DFT results

With optB86b-vdW, we obtain for LaYAl2O6 (lanthanum yttrium aluminum oxide) (R32) (remark: doubtful) a hole mass (harmonic mean over directions) of 1.020 m_e. Calculations on ordered In0.5Ga0.5S (P4/mmm) with DFT-r2SCAN yield a lowest optical phonon at the zone centre (negative if imaginary) of 41.72 cm⁻¹. With DFT (LDA), we obtain for Fe9PtPd2 intermetallic (Cmmm) (+1.8% shear strain between [100] and [010]) a magnetic moment of 1.88 μB per atom. With DFT-r2SCAN, we obtain for a two-dimensional (2D) nanosheet of molybdenum disulfide (MoS2) (+2.4% biaxial strain in its plane) an electron affinity of 4.83 eV.